Calculated properties

formula & space group & case & theory & remark & ⁹¹Zr isotropic hyperfine coupling constant [MHz] \\
\hline
monoclinic ZrO$_2$ & No. 14 & Zr$_{i}$, charge +1, spin 1/2, about C1 symmetry, nucleus: Zr with 7 O at 2.05 to 2.28 Å, 5.32 Å from the atom with the most spin & PBEsol on HSE06 geometries & hardly checked against measurements for such a metal; much of the isotropic part may be the PAW potential's error; the isotropic part is numerically unsure by about 3 MHz; the orbital term is left out, and may be large; the isotropic part lacks core polarization & -7.10 \\